Computed values

α-cristobalite SiO2(101) with 4.9 single silanols per nm², reaction Hf-O-H* + SiCl4 → Hf-O-SiCl3* + HCl (next cycle's ligand exchange; following O-H* + HfCl4 → O-HfCl3* + HCl and then O-HfCl3* + H2O → O-HfCl2(OH)* + HCl and then O-HfCl2(OH)* + H2O → O-HfCl(OH)2* + HCl and then O-HfCl(OH)2* + H2O → O-Hf(OH)3* + HCl; the grafted Hf is bonded to one O and one OH of the surface), 1.63 nm² cell; transition-state theory on r2SCAN+rVV10 (remark: this method missed its lab check on barriers); log10 of the rate constant of crossing the barrier in s⁻¹ (from an intermediate, 300 °C) 4.4; log10 of the rate constant of crossing the barrier in s⁻¹ (from an intermediate, 400 °C) 5.6
H-passivated Si(001)-(2×1), reaction SiCl2(g) + H* → SiHCl2* (insertion in a surface bond) at a surface Ge atom next to Ge, A = 2.36 nm² per surface cell; transition-state theory on ωB97M-V//r2SCAN+rVV10 (remark: not checked against measurements); log10 of the rate constant of crossing the barrier in s⁻¹ (from the adsorbed state, 800 °C) 9.1; log10 of the rate constant of crossing the barrier in s⁻¹ (from the adsorbed state, 1000 °C) 9.7
amorphous InGaZnO4 surface bearing 6.9 OH groups per nm², reaction O-H* + O-AlMe(OiPr)* → (O)2Al(OiPr)* + CH4 (later ligand exchange; following O-H* + AlMe2(OiPr) → O-AlMe(OiPr)* + CH4; the grafted Al is bonded to two O of the surface), A = 1.16 nm² per surface cell; transition-state theory on rev-vdW-DF2//r2SCAN+rVV10 (remark: r2SCAN+rVV10 missed its lab check on barriers; one patch of a glass that a learned potential made); log10 of the rate constant of crossing the barrier in s⁻¹ (100 °C) -14.9; log10 of the rate constant of crossing the barrier in s⁻¹ (200 °C) -9.1; log10 of the rate constant of crossing the barrier in s⁻¹ (300 °C) -5.4; log10 of the rate constant of crossing the barrier in s⁻¹ (400 °C) -2.7
adsorbate-free Ru(0001), reaction TiCl2* → TiCl* + Cl* (further dissociation; following TiCl4 → TiCl3* + Cl* and then TiCl3* → TiCl2* + Cl*; the grafted Ti is bonded to four Ru of the surface), A = 1.01 nm² per surface cell; transition-state theory on rev-vdW-DF2//r2SCAN+rVV10 (remark: not checked against measurements); log10 of the rate constant of crossing the barrier in s⁻¹ (100 °C) 3.4; log10 of the rate constant of crossing the barrier in s⁻¹ (200 °C) 5.4; log10 of the rate constant of crossing the barrier in s⁻¹ (300 °C) 6.6; log10 of the rate constant of crossing the barrier in s⁻¹ (400 °C) 7.5
H-terminated Si(001)-(2×1) with nonrebonded SB steps, reaction Si3H8(g) + H* → SiH3* + Si2H6(g) (exchange with a surface group; the molecule's Si atom gives one of its own H atoms to the leaving group, and takes the surface's) at a surface Si atom at a step's edge, A = 4.73 nm² per surface cell; transition-state theory on HSE06-D3(BJ)//r2SCAN+rVV10 (remark: not checked against measurements); log10 of the rate constant of crossing the barrier in s⁻¹ (from the adsorbed state, 800 °C) 5.0; log10 of the rate constant of crossing the barrier in s⁻¹ (from the adsorbed state, 1000 °C) 6.1
clean Si(001)-(2×1) with a single substitutional As in the top layer, at the nearest equivalent site not directly bonded to the reaction site, reaction AsH3(g) → AsH2* + H* (dissociative adsorption) at the two atoms of one dimer (bare Si and bare Si), A = 2.36 nm² per surface cell; transition-state theory on HSE06-D3(BJ)//r2SCAN+rVV10 (remark: r2SCAN+rVV10 missed its lab check on barriers; a lower path may exist; the adsorbed state is at another site); log10 of the rate constant of crossing the barrier in s⁻¹ (from the adsorbed state, 400 °C) 7.7; log10 of the rate constant of crossing the barrier in s⁻¹ (from the adsorbed state, 600 °C) 8.9; log10 of the rate constant of crossing the barrier in s⁻¹ (from the adsorbed state, 800 °C) 9.6; log10 of the rate constant of crossing the barrier in s⁻¹ (from the adsorbed state, 1000 °C) 10.0
β-Si3N4(0001) with 6.0 NH2 and 6.0 NH per nm², reaction N-H* + N-SiH2I* → (N)2SiH2* + HI (later ligand exchange; following N-H* + SiH2I2 → N-SiH2I* + HI; the grafted Si is bonded to one NH of the surface), 1.50 nm² cell; transition-state theory on HSE06-D3(BJ)//r2SCAN+rVV10 (remark: r2SCAN+rVV10 missed its lab check on barriers; the products lie above the transition state); log10 of the rate constant of crossing the barrier in s⁻¹ (100 °C) 2.4; log10 of the rate constant of crossing the barrier in s⁻¹ (200 °C) 4.3; log10 of the rate constant of crossing the barrier in s⁻¹ (300 °C) 5.6; log10 of the rate constant of crossing the barrier in s⁻¹ (400 °C) 6.4
hydroxylated α-Al2O3 substrate, (0001) face, bridging OH site density 15.3 nm⁻², reaction O-H* + SiH2(NEt2)2 → O-SiH2(NEt2)* + HNEt2 (first ligand exchange), A = 1.37 nm² per surface cell; transition-state theory on r2SCAN+rVV10 (remark: this method missed its lab check on barriers); log10 of the rate constant of crossing the barrier in s⁻¹ (from the adsorbed state, 100 °C) 5.1; log10 of the rate constant of crossing the barrier in s⁻¹ (from the adsorbed state, 200 °C) 6.5; log10 of the rate constant of crossing the barrier in s⁻¹ (from the adsorbed state, 300 °C) 7.4; log10 of the rate constant of crossing the barrier in s⁻¹ (from the adsorbed state, 400 °C) 8.1
Ge(100)-(2×1), with one Cl on each dimer atom, etch step (*Ge)GeCl3 + Cl(g) → *Ge• + GeCl4(g) (Cl• breaking the last Ge-Ge back bond; once the site has reacted with 2 Cl2), 1.28 nm² cell; transition-state theory on r2SCAN+rVV10 (remark: this method missed its lab check on barriers; includes the strain of a crowded layer; semilocal DFT tends to lower or remove radicals' barriers); log10 of the rate constant of crossing the barrier in s⁻¹ (from the adsorbed state, 25 °C) 7.0; log10 of the rate constant of crossing the barrier in s⁻¹ (from the adsorbed state, 250 °C) 9.2; log10 of the rate constant of crossing the barrier in s⁻¹ (from the adsorbed state, 600 °C) 10.4
otherwise clean Si(001)-2×1, with one C atom just under the site, reaction H* + H* → H2(g) (recombinative desorption) at neighbouring atoms of two dimers in one row (Si-H and Si-H), 2.36 nm² cell; transition-state theory on r2SCAN+rVV10 (remark: this method missed its lab check on barriers; a bare dimer is flat rather than buckled in some state; a state with two lone dangling bonds may have a lower, spin-polarized form); log10 of the rate constant of crossing the barrier in s⁻¹ (400 °C) -5.8; log10 of the rate constant of crossing the barrier in s⁻¹ (600 °C) -1.4; log10 of the rate constant of crossing the barrier in s⁻¹ (800 °C) 1.5; log10 of the rate constant of crossing the barrier in s⁻¹ (1000 °C) 3.4
amorphous HfO2 with 6.7 OH per nm², reaction O-H* + AlCl3 → O-AlCl2* + HCl (first ligand exchange), 1.19 nm² cell; transition-state theory on rev-vdW-DF2//r2SCAN+rVV10 (remark: r2SCAN+rVV10 missed its lab check on barriers; a higher saddle may lie on the way; a more strongly bound state lies off this path; one patch of a glass that a learned potential made; the products lie above the transition state); log10 of the rate constant of crossing the barrier in s⁻¹ (from the adsorbed state, 100 °C) 2.0; log10 of the rate constant of crossing the barrier in s⁻¹ (from the adsorbed state, 200 °C) 4.2; log10 of the rate constant of crossing the barrier in s⁻¹ (from the adsorbed state, 300 °C) 5.7; log10 of the rate constant of crossing the barrier in s⁻¹ (from the adsorbed state, 400 °C) 6.7
clean 2×1 surface of pseudomorphic Si0.75Ge0.25(001) with the Si in-plane lattice parameter (in-plane strain −1.0%), reaction SiH4(g) → SiH3* + H* (dissociative adsorption) at the two atoms of one dimer (bare Ge and bare Ge), A = 2.36 nm² per surface cell; transition-state theory on rev-vdW-DF2//r2SCAN+rVV10 (remark: r2SCAN+rVV10 missed its lab check on barriers; one random arrangement of the alloy); log10 of the rate constant of crossing the barrier in s⁻¹ (from the adsorbed state, 800 °C) 9.2
OH-terminated β-Ga2O3(010) with 5.8 terminal OH/nm² plus 5.8 bridging OH/nm², reaction O-H* + GaEt3 → O-GaEt2* + C2H6 (first ligand exchange), A = 1.37 nm² per surface cell; transition-state theory on r2SCAN+rVV10 (remark: this method missed its lab check on barriers; a lower path may exist); log10 of the rate constant of crossing the barrier in s⁻¹ (from the adsorbed state, 100 °C) 3.5; log10 of the rate constant of crossing the barrier in s⁻¹ (from the adsorbed state, 200 °C) 5.4; log10 of the rate constant of crossing the barrier in s⁻¹ (from the adsorbed state, 300 °C) 6.6; log10 of the rate constant of crossing the barrier in s⁻¹ (from the adsorbed state, 400 °C) 7.5